With RPBE on rescaled r2SCAN geometries, we obtain for a freestanding (110) thin film (t = 0.21 nm) of RuSi (ruthenium monosilicide) (Pm-3m) (1-atomic-layer slab, [001] transport direction, 300 K) (remark: not checked against measurements) a ballistic conductance per width of 3.47 G₀/nm, a ballistic conductance per cross-sectional area of 1.29 ×10¹⁵ S/m², a ratio to the bulk's ballistic conductance per area of 2.90, a ratio to the bulk's conductivity (at the same constant relaxation time) of 1.48 and a share of the ballistic conductance in the majority spin channel of 40 %.
Calculations on a freestanding (110) thin film (t = 0.64 nm) of AlIr (Pm-3m) (3 layers of atoms, upper face decorated with ordered fluorine adatoms (7.9 nm⁻²), J ∥ [1-10], T = 300 K) with RPBE on rescaled r2SCAN geometries (remark: not checked against measurements) yield a ballistic conductance per width (Fermi level shifted by -0.2 eV) of 4.74 G₀/nm, a ballistic conductance per width (Fermi level shifted by -0.1 eV) of 4.36 G₀/nm, a ballistic conductance per width (Fermi level shifted by +0.1 eV) of 2.92 G₀/nm and a ballistic conductance per width (Fermi level shifted by +0.2 eV) of 2.74 G₀/nm.
With r2SCAN meta-GGA, we obtain for a freestanding (111) thin film (t = 4.01 nm) of Al3Sc (scandium trialuminide) (Pm-3m) (number of atomic layers: 17, T: 300 K, transport axis: [1-21]) (remark: not checked against measurements) a ballistic conductance per width (Fermi level shifted by -0.2 eV) of 21.1 G₀/nm, a ballistic conductance per width (Fermi level shifted by -0.1 eV) of 20.9 G₀/nm, a ballistic conductance per width (Fermi level shifted by +0.1 eV) of 19.2 G₀/nm and a ballistic conductance per width (Fermi level shifted by +0.2 eV) of 18.6 G₀/nm.
Calculations on a freestanding (010) thin film (t = 0.41 nm) of TiSi2 (titanium disilicide) (Fddd) (a < b < c setting, 6 atomic planes, Si-terminated top and bottom, as-cut spacing of 0.72 Å to the next Ti plane, 300 K, I ∥ [10-1]) with PBEsol on rescaled r2SCAN geometries (remark: not checked against measurements; partly reconstructed from the ideal cut; very sensitive to the Fermi level) yield a ballistic conductance per width (Fermi level shifted by -0.2 eV) of 2.36 G₀/nm, a ballistic conductance per width (Fermi level shifted by -0.1 eV) of 2.18 G₀/nm, a ballistic conductance per width (Fermi level shifted by +0.1 eV) of 0.982 G₀/nm and a ballistic conductance per width (Fermi level shifted by +0.2 eV) of 1.15 G₀/nm.
With RPBE on rescaled r2SCAN geometries, we obtain for a freestanding (0001) thin film (t = 0.66 nm) of NbSi2 (niobium disilicide) (P6222) (number of atomic layers: 3, T: 300 K, transport axis: [11-20]) (remark: not checked against measurements) a ballistic conductance per width (Fermi level shifted by -0.2 eV) of 5.77 G₀/nm, a ballistic conductance per width (Fermi level shifted by -0.1 eV) of 4.33 G₀/nm, a ballistic conductance per width (Fermi level shifted by +0.1 eV) of 4.98 G₀/nm and a ballistic conductance per width (Fermi level shifted by +0.2 eV) of 5.40 G₀/nm.
Calculations on a freestanding (111) thin film (t = 0.62 nm) of NiSi2 (nickel disilicide) (Fm-3m) (6 atomic layers thick, terminated on each side by Si 0.78 Å above the next Ni plane before relaxation, ordered top-side O adsorption at 8×10¹⁴ atoms/cm², [10-1] transport at 300 K) with PBEsol on rescaled r2SCAN geometries (remark: not checked against measurements) yield a ballistic conductance per width (Fermi level shifted by -0.2 eV) of 2.97 G₀/nm, a ballistic conductance per width (Fermi level shifted by -0.1 eV) of 3.08 G₀/nm, a ballistic conductance per width (Fermi level shifted by +0.1 eV) of 4.04 G₀/nm and a ballistic conductance per width (Fermi level shifted by +0.2 eV) of 5.89 G₀/nm.
With PBEsol on rescaled r2SCAN geometries, we obtain for a freestanding (100) thin film (t = 3.93 nm) of Cu (copper) (Fm-3m) (number of atomic layers: 22, T: 300 K, transport axis: [001]) (remark: not checked against measurements) a ballistic conductance per width (Fermi level shifted by -0.2 eV) of 53.1 G₀/nm, a ballistic conductance per width (Fermi level shifted by -0.1 eV) of 54.4 G₀/nm, a ballistic conductance per width (Fermi level shifted by +0.1 eV) of 56.0 G₀/nm and a ballistic conductance per width (Fermi level shifted by +0.2 eV) of 56.5 G₀/nm.
With PBEsol on rescaled r2SCAN geometries, we obtain for a free-standing 0.69 nm thick (111) film of Al (Fm-3m) (3 atomic layers, 300 K, current along [1-21]) (remark: not checked against measurements) a ballistic conductance per width (Fermi level shifted by -0.2 eV) of 10.5 G₀/nm, a ballistic conductance per width (Fermi level shifted by -0.1 eV) of 10.3 G₀/nm, a ballistic conductance per width (Fermi level shifted by +0.1 eV) of 11.7 G₀/nm and a ballistic conductance per width (Fermi level shifted by +0.2 eV) of 12.0 G₀/nm.
With PBEsol on rescaled r2SCAN geometries, we obtain for a freestanding (100) thin film (t = 1.04 nm) of RuAl (ruthenium aluminide) (Pm-3m) (7 atomic layers, Al-terminated on both sides, T = 300 K, transport along [010]) (remark: not checked against measurements) a ballistic conductance per width (Fermi level shifted by -0.2 eV) of 14.8 G₀/nm, a ballistic conductance per width (Fermi level shifted by -0.1 eV) of 13.3 G₀/nm, a ballistic conductance per width (Fermi level shifted by +0.1 eV) of 8.99 G₀/nm and a ballistic conductance per width (Fermi level shifted by +0.2 eV) of 8.40 G₀/nm.
With PBEsol on rescaled r2SCAN geometries, we obtain for a freestanding (110) thin film (t = 1.13 nm) of MoSi2 (molybdenum disilicide) (I4/mmm) (5 layers of atoms, upper face decorated with ordered hydrogen adatoms (5.6 nm⁻²), J ∥ [1-1-1], T = 300 K) (remark: not checked against measurements) a ballistic conductance per width of 4.75 G₀/nm, a ballistic conductance per cross-sectional area of 0.326 ×10¹⁵ S/m², a ratio to the bulk's ballistic conductance per area of 2.09, a ratio to the bulk's conductivity (at the same constant relaxation time) of 1.38 and a ratio to the clean film's ballistic conductance (along the same crystal direction) of 0.952.
With RPBE on rescaled r2SCAN geometries, we obtain for a freestanding (001) thin film (t = 0.99 nm) of Ru2Si (Pnma) (16 atomic layers thick, terminated on each side by Si 0.24 Å above the next Ru plane before relaxation, current in the [100] direction at 300 K) (remark: not checked against measurements) a ballistic conductance per width of 5.31 G₀/nm, a ballistic conductance per cross-sectional area of 0.413 ×10¹⁵ S/m², a ratio to the bulk's ballistic conductance per area of 0.825 and a ratio to the bulk's conductivity (at the same constant relaxation time) of 0.673.
Calculations on a free-standing 2.37 nm thick (100) film of Mo (Im-3m) (15 atomic layers, 300 K, current along [011]) with r2SCAN meta-GGA (remark: not checked against measurements) yield a ballistic conductance per width (Fermi level shifted by -0.2 eV) of 23.4 G₀/nm, a ballistic conductance per width (Fermi level shifted by -0.1 eV) of 22.8 G₀/nm, a ballistic conductance per width (Fermi level shifted by +0.1 eV) of 24.8 G₀/nm and a ballistic conductance per width (Fermi level shifted by +0.2 eV) of 28.1 G₀/nm.
With PBEsol + non-self-consistent spin-orbit coupling on rescaled r2SCAN geometries, we obtain for a free-standing 1.72 nm thick (100) film of TaAs (I41md) (10 atomic layers, 300 K, current along [010]) (remark: not checked against measurements) a ballistic conductance per width (Fermi level shifted by -0.2 eV) of 3.71 G₀/nm, a ballistic conductance per width (Fermi level shifted by -0.1 eV) of 3.56 G₀/nm, a ballistic conductance per width (Fermi level shifted by +0.1 eV) of 2.85 G₀/nm and a ballistic conductance per width (Fermi level shifted by +0.2 eV) of 3.33 G₀/nm.
With PBEsol on rescaled r2SCAN geometries, we obtain for a freestanding (100) thin film (t = 0.64 nm) of TiN (titanium mononitride) (Fm-3m) (3 layers of atoms, upper face decorated with ordered oxygen adatoms (5.6 nm⁻²), J ∥ [001], T = 300 K) (remark: not checked against measurements; partly reconstructed from the ideal cut) a ballistic conductance per width (Fermi level shifted by -0.2 eV) of 5.36 G₀/nm, a ballistic conductance per width (Fermi level shifted by -0.1 eV) of 5.86 G₀/nm, a ballistic conductance per width (Fermi level shifted by +0.1 eV) of 5.94 G₀/nm and a ballistic conductance per width (Fermi level shifted by +0.2 eV) of 6.07 G₀/nm.
Calculations on a freestanding (0001) thin film (t = 1.49 nm) of Ru (ruthenium metal) (P63/mmc) (number of atomic layers: 7, T: 300 K, transport axis: [1-100]) with PBEsol + non-self-consistent spin-orbit coupling on rescaled r2SCAN geometries (remark: not checked against measurements) yield a ballistic conductance per width (Fermi level shifted by -0.2 eV) of 29.3 G₀/nm, a ballistic conductance per width (Fermi level shifted by -0.1 eV) of 30.9 G₀/nm, a ballistic conductance per width (Fermi level shifted by +0.1 eV) of 29.0 G₀/nm and a ballistic conductance per width (Fermi level shifted by +0.2 eV) of 28.9 G₀/nm.
With RPBE on rescaled r2SCAN geometries, we obtain for a free-standing 1.21 nm thick (110) film of Rh (Fm-3m) (9 atomic layers, with 9.8 Cl atoms/nm² adsorbed in an ordered layer on the top face, 300 K, current along [1-10]) (remark: not checked against measurements; functionals differ widely on its moments; the adsorbed atoms are so close that they probably repel and overlap) a ballistic conductance per width (Fermi level shifted by -0.2 eV) of 23.5 G₀/nm, a ballistic conductance per width (Fermi level shifted by -0.1 eV) of 22.9 G₀/nm, a ballistic conductance per width (Fermi level shifted by +0.1 eV) of 25.5 G₀/nm and a ballistic conductance per width (Fermi level shifted by +0.2 eV) of 25.7 G₀/nm.
With RPBE on rescaled r2SCAN geometries, we obtain for a free-standing 0.64 nm thick (100) film of Mo2N (I41/amd) (3 atomic layers, 300 K, current along [010]) (remark: not checked against measurements) a ballistic conductance per width (Fermi level shifted by -0.2 eV) of 5.33 G₀/nm, a ballistic conductance per width (Fermi level shifted by -0.1 eV) of 5.69 G₀/nm, a ballistic conductance per width (Fermi level shifted by +0.1 eV) of 4.12 G₀/nm and a ballistic conductance per width (Fermi level shifted by +0.2 eV) of 5.86 G₀/nm.
With RPBE on rescaled r2SCAN geometries, we obtain for a free-standing 0.19 nm thick (100) film of Ir (Fm-3m) (1 atomic layer, 300 K, current along [001]) (remark: not checked against measurements; the relaxation wasn't fully converged; functionals differ widely on its moments) a ballistic conductance per width (Fermi level shifted by -0.2 eV) of 9.41 G₀/nm, a ballistic conductance per width (Fermi level shifted by -0.1 eV) of 8.30 G₀/nm, a ballistic conductance per width (Fermi level shifted by +0.1 eV) of 7.94 G₀/nm and a ballistic conductance per width (Fermi level shifted by +0.2 eV) of 8.49 G₀/nm.
With PBEsol + non-self-consistent spin-orbit coupling on rescaled r2SCAN geometries, we obtain for a freestanding (100) thin film (t = 1.16 nm) of Nb (niobium metal) (Im-3m) (number of atomic layers: 7, T: 300 K, transport axis: [001]) (remark: not checked against measurements) a ballistic conductance per width of 17.4 G₀/nm, a ballistic conductance per cross-sectional area of 1.17 ×10¹⁵ S/m², a ratio to the bulk's ballistic conductance per area of 0.593 and a ratio to the bulk's conductivity (at the same constant relaxation time) of 0.451.
Calculations on a freestanding (110) thin film (t = 0.2 nm) of NiAl (nickel monoaluminide) (Pm-3m) (1-atomic-layer slab, [1-10] transport direction, 300 K) with RPBE on rescaled r2SCAN geometries (remark: not checked against measurements) yield a ballistic conductance per width of 4.25 G₀/nm, a ballistic conductance per cross-sectional area of 1.60 ×10¹⁵ S/m², a ratio to the bulk's ballistic conductance per area of 1.60 and a ratio to the bulk's conductivity (at the same constant relaxation time) of 1.93.
With PBEsol + non-self-consistent spin-orbit coupling on rescaled r2SCAN geometries, we obtain for a freestanding (100) thin film (t = 0.48 nm) of W (tungsten) (Im-3m) (number of atomic layers: 3, T: 300 K, transport axis: [001]) (remark: not checked against measurements; functionals differ widely on its moments; run without spin, though it may be magnetic) a ballistic conductance per width of 9.95 G₀/nm, a ballistic conductance per cross-sectional area of 1.63 ×10¹⁵ S/m², a ratio to the bulk's ballistic conductance per area of 1.83 and a ratio to the bulk's conductivity (at the same constant relaxation time) of 0.835.
With RPBE on rescaled r2SCAN geometries, we obtain for a freestanding (110) thin film (t = 1.13 nm) of CoSi2 (cobalt disilicide) (Fm-3m) (6 layers of atoms, upper face decorated with ordered fluorine adatoms (5 nm⁻²), J ∥ [001], T = 300 K) (remark: not checked against measurements) a ballistic conductance per width (Fermi level shifted by -0.2 eV) of 5.31 G₀/nm, a ballistic conductance per width (Fermi level shifted by -0.1 eV) of 4.87 G₀/nm, a ballistic conductance per width (Fermi level shifted by +0.1 eV) of 5.73 G₀/nm and a ballistic conductance per width (Fermi level shifted by +0.2 eV) of 5.42 G₀/nm.
Calculations on a freestanding (0001) thin film (t = 1.39 nm) of Co (cobalt) (P63/mmc) (number of atomic layers: 7, T: 300 K, transport axis: [11-20]) with RPBE on rescaled PBEsol geometries (remark: not checked against measurements) yield a ballistic conductance per width of 20.7 G₀/nm, a ballistic conductance per cross-sectional area of 1.13 ×10¹⁵ S/m², a ratio to the bulk's ballistic conductance per area of 1.06, a ratio to the bulk's conductivity (at the same constant relaxation time) of 1.09 and a share of the ballistic conductance in the majority spin channel of 45 %.
Calculations on a free-standing 2.99 nm thick (110) film of CoAl (Pm-3m) (15 atomic layers, 300 K, current along [001]) with RPBE on rescaled PBEsol geometries (remark: not checked against measurements) yield a ballistic conductance per width of 19.7 G₀/nm, a ballistic conductance per cross-sectional area of 0.500 ×10¹⁵ S/m², a ratio to the bulk's ballistic conductance per area of 1.07 and a ratio to the bulk's conductivity (at the same constant relaxation time) of 0.862.
With RPBE on rescaled r2SCAN geometries, we obtain for a freestanding (111) thin film (t = 0.48 nm) of Au (gold) (Fm-3m) (number of atomic layers: 2, T: 300 K, transport axis: [10-1]) (remark: not checked against measurements) a ballistic conductance per width of 5.96 G₀/nm, a ballistic conductance per cross-sectional area of 0.952 ×10¹⁵ S/m², a ratio to the bulk's ballistic conductance per area of 1.09 and a ratio to the bulk's conductivity (at the same constant relaxation time) of 1.05.
With PBEsol on rescaled r2SCAN geometries, we obtain for a freestanding (001) thin film (t = 1.93 nm) of Al3Ti (titanium trialuminide) (I4/mmm) (D022 structure, 9 atomic layers, both faces Al-terminated, 300 K, current along [010]) (remark: not checked against measurements) a ballistic conductance per width of 8.29 G₀/nm, a ballistic conductance per cross-sectional area of 0.334 ×10¹⁵ S/m², a ratio to the bulk's ballistic conductance per area of 0.608 and a ratio to the bulk's conductivity (at the same constant relaxation time) of 0.491.
With RPBE on rescaled PBEsol geometries, we obtain for a freestanding (111) thin film (t = 0.68 nm) of Pt (platinum) (Fm-3m) (number of atomic layers: 3, T: 300 K, transport axis: [10-1]) (remark: not checked against measurements) a ballistic conductance per width (Fermi level shifted by -0.2 eV) of 18.1 G₀/nm, a ballistic conductance per width (Fermi level shifted by -0.1 eV) of 18.4 G₀/nm, a ballistic conductance per width (Fermi level shifted by +0.1 eV) of 14.8 G₀/nm and a ballistic conductance per width (Fermi level shifted by +0.2 eV) of 14.4 G₀/nm.
Calculations on a freestanding (0001) thin film (t = 0.43 nm) of TaN (tantalum mononitride) (P-6m2) (3 atomic layers, Ta-terminated on both sides, T = 300 K, transport along [1-100]) with PBEsol + non-self-consistent spin-orbit coupling on rescaled r2SCAN geometries (remark: not checked against measurements; functionals differ widely on its moments) yield a ballistic conductance per width of 8.34 G₀/nm, a ballistic conductance per cross-sectional area of 1.50 ×10¹⁵ S/m², a ratio to the bulk's ballistic conductance per area of 79.2 and a ratio to the bulk's conductivity (at the same constant relaxation time) of 66.3.
Calculations on a freestanding (10-10) thin film (t = 1.12 nm) of Pd2Si (palladium silicide) (P-62m) (14 atomic layers thick, terminated on each side by Pd 0.34 Å above the next Si plane before relaxation, current in the [0001] direction at 300 K) with PBEsol on rescaled r2SCAN geometries (remark: not checked against measurements) yield a ballistic conductance per width (Fermi level shifted by -0.2 eV) of 5.59 G₀/nm, a ballistic conductance per width (Fermi level shifted by -0.1 eV) of 4.54 G₀/nm, a ballistic conductance per width (Fermi level shifted by +0.1 eV) of 5.86 G₀/nm and a ballistic conductance per width (Fermi level shifted by +0.2 eV) of 5.74 G₀/nm.
With PBEsol on rescaled r2SCAN geometries, we obtain for a freestanding (010) thin film (t = 1.84 nm) of NiSi (nickel monosilicide) (Pnma) (11 layers of atoms, upper face decorated with ordered oxygen adatoms (3.5 nm⁻²), J ∥ [100], T = 300 K) (remark: not checked against measurements) a ballistic conductance per width (Fermi level shifted by -0.2 eV) of 10.5 G₀/nm, a ballistic conductance per width (Fermi level shifted by -0.1 eV) of 11.1 G₀/nm, a ballistic conductance per width (Fermi level shifted by +0.1 eV) of 12.5 G₀/nm and a ballistic conductance per width (Fermi level shifted by +0.2 eV) of 12.9 G₀/nm.
With PBEsol on rescaled r2SCAN geometries, we obtain for a freestanding (110) thin film (t = 0.63 nm) of RhAl (rhodium aluminide) (Pm-3m) (3 layers of atoms, upper face decorated with ordered chlorine adatoms (8 nm⁻²), J ∥ [001], T = 300 K) (remark: not checked against measurements; the adsorbed atoms are so close that they probably repel and overlap) a ballistic conductance per width of 5.88 G₀/nm, a ballistic conductance per cross-sectional area of 0.723 ×10¹⁵ S/m², a ratio to the bulk's ballistic conductance per area of 1.50, a ratio to the bulk's conductivity (at the same constant relaxation time) of 1.13 and a ratio to the clean film's ballistic conductance (along the same crystal direction) of 0.857.
With RPBE on rescaled r2SCAN geometries, we obtain for a freestanding (112) thin film (t = 0.68 nm) of NbAs (niobium arsenide) (I41md) (6 atomic layers thick, inequivalent surfaces, Nb termination on top, current in the [11-1] direction at 300 K) (remark: not checked against measurements; functionals differ widely on its moments; very sensitive to the Fermi level) a ballistic conductance per width (Fermi level shifted by -0.2 eV) of 1.86 G₀/nm, a ballistic conductance per width (Fermi level shifted by -0.1 eV) of 1.73 G₀/nm, a ballistic conductance per width (Fermi level shifted by +0.1 eV) of 2.14 G₀/nm and a ballistic conductance per width (Fermi level shifted by +0.2 eV) of 3.09 G₀/nm.